formula	symmetry	system	functional	result	experimental value
ordered Cd0.5Zn0.5Te	P3m1, No. 156	-	DFT (PBEsol)	average volume per atom 31.1 Å^3/atom	-
YNbO4	Cmmm, No. 65	pressurized to 1.5 GPa	DFT (PBEsol)	cell parameter a 6.872 Å; unit-cell edge length b 7.057 Å; c 3.209 Å; ρ 5.246 g cm⁻³; mean distance to the closest neighbouring atom 2.013 Å	YNbO4 (β-fergusonite, C2/c) at ambient pressure: density = 5.57 g/cm³ (calculated from cell)
WMoSTe3	P3m1, No. 156	-2% [1-100] uniaxial strain	rVV10	average volume per atom 24.0 Å^3/atom	-
Si2CGe	Pmm2, No. 25	-	DFT (PBEsol)	E_form 0.37 eV atom⁻¹	-